Calculated properties

Crystal, Space group, Case, Method, Semilocal electron affinity [eV], Semilocal ionisation energy [eV]
Cu2ZnGeTe3S, #8, (130) face, r2SCAN+rVV10, 4.50, 4.60
CdAlSbSe, #160, (11-20) face, r2SCAN+rVV10, 4.21, 5.18